{"formula": "Ag substituting for Al at the Σ3 (112)[1-10] symmetric tilt grain boundary in RuAl with the CsCl structure", "case": "substitutional at the most compressed Al site, one solute per 0.87 nm²", "xc": "DFT-r2SCAN", "remark": "not checked against measurements; a lower, rearranged form isn't counted; the host has moments that may be an artifact", "impurity segregation energy with respect to a substitutional lattice site in bulk RuAl (negative if bound) [eV]": -0.19}